Simulation summary

Compound	Case	Functional	Remark	Result
clean TiN(100)	reaction Ru(chd)(CO)3 → Ru(chd)(CO)2* + CO* (Ru(chd)(CO)3 = tricarbonyl(1,3-cyclohexadiene)ruthenium), 1.16 nm² of surface per supercell	RPBE//r2SCAN+rVV10	not checked against measurements	reaction energy to the adsorbed products relative to the separated reactants (annealed surface) 0.99 eV
*CH₃C(O)NCH₂ + *O → *CH₃C(O)NCH + *OH on Ru(0001)	-	optB88-vdW//rev-vdW-DF2	not checked against measurements	reaction energy relative to isolated adsorbed species, without coadsorbate interactions 0.76 eV
surface reaction CH₃CH₂CH₂_ads → CH₃CHCH₂_ads + H_ads on single-crystal Mo(110)	-	rev-vdW-DF2	not checked against measurements	reaction energy relative to isolated adsorbed species, without coadsorbate interactions -0.50 eV
amorphous Si2N2O	reaction Si-N + H2 → Si-H + H-N of one molecule with one Si-N bond, at one 1.75 Å bond picked as typical, with the attacked Si bonded to 1 O and 3 N, and the leaving N to 3 Si at angles of 119° and 132° to the bond	rev-vdW-DF2 on r2SCAN+rVV10 geometries	the same calculation in r2SCAN+rVV10 missed its lab check on reaction energies; a learned potential made the glass	reaction energy relative to the gas-phase molecule and the pristine glass (negative = exothermic) 1.82 eV
formation of SiH₃* and SiH₂* from SiH₃SiH₂* on (101̄1)-oriented hexagonal MoSi₂ with a terminating Si layer	-	r2SCAN+rVV10//rev-vdW-DF2	not checked against measurements; a bond is so stretched that an adsorbate may be little more than its pieces	reaction energy relative to isolated adsorbed species, without coadsorbate interactions -0.65 eV
amorphous SiO₂ film surface with an areal OH density of 4.1/nm²	reaction O-[C3H9Si]* + HfCp2Me2 → O-Hf(C5H5)2Me* + [C3H9Si]Me (HfCp2Me2 = bis(cyclopentadienyl)dimethylhafnium) at a full inhibitor layer of (dimethylamino)trimethylsilane (bound by SiMe3(NMe2) + H* → SiC3H9* + C2H7N; 2.8 per nm²), less one molecule per cell,, 1.45 nm² of surface per supercell	rev-vdW-DF2//r2SCAN+rVV10	not checked against measurements; one patch of a glass that a learned potential made; the separated products may be too high; the slab has a lower form	reaction energy from the separated reactants to the separated products -0.64 eV
(CH₃)₃CNH* → (CH₃)₃CN* + H* on the Mo/N-terminated β-Mo₂N(001) surface	-	optB88-vdW//rev-vdW-DF2	not checked against measurements	reaction energy relative to isolated adsorbed species, without coadsorbate interactions -0.28 eV
surface step CH₃CH₂OH* + Cl* → CH₃CH₂O* + HCl* on an Rh(111) slab carrying 6.0 preadsorbed Cl atoms per nm²	slab area 1.01 × 10⁻¹⁴ cm² per cell	RPBE//rev-vdW-DF2	not checked against measurements	reaction energy relative to isolated adsorbed species, without coadsorbate interactions 1.19 eV
clean W(110)	reaction Hf(NO3)4 → HfN4O12* (with its ring open) at a full inhibitor layer of (dimethylamino)trimethylsilane (bound by SiMe3(NMe2) → SiC5H14N* + ½ H2; 2.0 per nm²), 1.48 nm² of surface per supercell	optB88-vdW//r2SCAN+rVV10	not checked against measurements; other bonds change too; the inhibitors move aside, over an unknown barrier	final-state energy with products adsorbed, relative to reactants at infinite separation -8.93 eV
reaction Cu(CH3)* + H* → Cu* + CH4* on Al-terminated θ-CuAl2(001)	-	RPBE//rev-vdW-DF2	this method puts whole depositions too far uphill; the surface itself rearranges	reaction energy relative to isolated adsorbed species, without coadsorbate interactions -0.39 eV
SiH₂N(CH₃)₂* → N(CH₃)₂* + SiH₂* on the Si-terminated TiSi(210) surface (b < c < a)	-	r2SCAN+rVV10//rev-vdW-DF2	not checked against measurements	reaction energy relative to isolated adsorbed species, without coadsorbate interactions 0.51 eV
the reaction AlH(CH3)F* → Al(CH3)F* + H* on Al-terminated RuAl(100)	-	RPBE//rev-vdW-DF2	this method puts whole depositions too far uphill	reaction energy relative to isolated adsorbed species, without coadsorbate interactions 0.73 eV